DFT results

We ran RPBE on rescaled rev-vdW-DF2 geometries on Ru in place of one Ti atom in the top plane of the Si/Ti-terminated C54-TiSi2(131) surface (crystal axes a, b, c in order of increasing length) (remark: the same calculation in rev-vdW-DF2 missed its lab check on pure metals) and found that its substitution energy (Ru taken from solid Ru, Ti returned to solid Ti) is -0.53 eV and its segregation energy (from the like site 4.6 Å deep, negative if this site is favored) is -0.77 eV.